First-principles data

With rev-vdW-DF2, we obtain for W3SeS4Te [Cm] a hole mass (harmonic mean over directions) of 0.861 m_e and an energy of mixing from W3S5Te and W3Se5Te in the Cm structure of -2.286 meV/atom.

With r2SCAN+rVV10, we obtain for a sheet of Te2As2S [R-3m] (2 layers) (remark: doubtful) a hole mass (harmonic mean over directions) of 0.258 m_e.

With PBEsol, we obtain for Cs2SrZn2Se4 [No. 12] (remark: doubtful) a hole mass (harmonic mean over directions) of 0.624 m_e.

With HSE03, we obtain for AlNbO4 [No. 13] (remark: doubtful) a hole mass (harmonic mean over directions) of 1.243 m_e.

With r2SCAN+rVV10, we obtain for a nanosheet of Cu2MoSe4 [No. 121] (3-layer stack) a hole mass (harmonic mean over directions) of 0.612 m_e.

Calculations on BaSrCuAsO [No. 6] with SOGGA11 yield a hole mass (harmonic mean over directions) of 0.354 m_e and an energy of mixing from Ba2CuAsO and Sr2CuAsO in the P21/m structure of 6.635 meV/atom.

Calculations on ordered Mg0.125Cd0.375Hg0.5Se [No. 5] with r2SCAN yield a hole mass (harmonic mean over directions) of 0.714 m_e.

Calculations on Lu8O8H3F5 [R3m] with r2SCAN yield a hole mass (harmonic mean over directions) of 1.707 m_e and an energy of mixing from LuOF and LuOH in the R-3m structure of 10.75 meV/atom.